Simulation summary

Crystal, Case, Method, Remark, Result
splitting of adsorbed Si3H8 into adsorbed SiH3SiH2SiH2 and one hydrogen adatom on Si-terminated TaSi2(10-12) with silicon predeposited at an areal density of 11.8 atoms/nm², periodic surface cell of 1.53 square nanometres, harmonic transition-state theory on optB88-vdW//rev-vdW-DF2, the same calculation in rev-vdW-DF2 missed its lab check on clean surfaces' barriers, log10 of the forward rate constant in s⁻¹ at 200 °C 6.3; log10 of the forward rate constant in s⁻¹ at 300 °C 7.3; log10 of the forward rate constant in s⁻¹ at 400 °C 8.0; log10 of the backward rate constant in site⁻¹ s⁻¹ at 300 °C and unit coverages -1.7; log10 of the reaction probability per gas-surface collision at 300 °C -2.9
second transition state in the aqueous cleavage of the Si-O bond of SiF3-OHf(OH)3 (a cluster model of a silicate of Hf) by water (helped by H3PO4), "3 further explicit waters, etchant at 1 mol/L, associative path; at this point: H transfer", B3LYP-D4/C-PCM, -, Si(central)–O(leaving) bond length 1.664 Å; magnitude of the imaginary frequency ν‡ 686 cm⁻¹
"polar orthorhombic ZrO2 whose cation sites are 3.12% Y and 3.12% Gd, with 1.56% of the O sites vacant to compensate", "fully relaxed, single Zr30YGdO63 SQS", LDA, not checked against measurements, direction-averaged optical permittivity 5.41
theta-aluminum oxide, "v(O)–v(O) pair, charge -1, spin 1/2, on the O site with 3 Al at a mean 1.83 Å and the O site with 3 Al at a mean 1.79 Å, about C1 symmetry, nucleus: O with 4 Al at 1.79 to 2.07 Å, 2.07 Å from the atom with the most spin", HSE06, -, "¹⁷O isotropic hyperfine coupling constant -36.6 MHz; axial component of the ¹⁷O hyperfine tensor, (A∥ − A_iso)/2 -4.56 MHz; electric quadrupole interaction constant eQV_zz/h of O-17 -1.70 MHz; electric field gradient asymmetry parameter 0.22; site spin magnetisation (Voronoi-cell integration) 0.034 electrons; site-projected net spin of s character (PAW sphere) 0.004 electrons"